Simulation summary

[r2SCAN ΔSCF on r2SCAN+rVV10 geometries] clean m-ZrO₂(-111), surface Zr atom (bonded to 6 O, and to O of the adsorbate; 1.3 Å below the adsorbate-free surface's top heavy atom) beside intact adsorbed H2O, areal coverage of 0.75 per square nanometer (remark: its lab check passed, but had no case like this; at best metastable, as a reacted form is lower; less sure for a transition metal in a compound): EB(Zr 3d5/2) − EB(substrate Zr 3d5/2) = 0.08 eV, Zr 3d5/2 CLS in the initial-state approximation, relative to the substrate peak = -0.04 eV, core-hole screening contribution to the Zr 3d5/2 BE shift relative to the substrate signal = 0.12 eV